First-principles data

| Compound | Space group | Method | Calculated smallest direct gap [eV] |
|---|---|---|---|
| Ga4Al3PAs6 | R3m | evGW0@r2SCAN | 2.065 |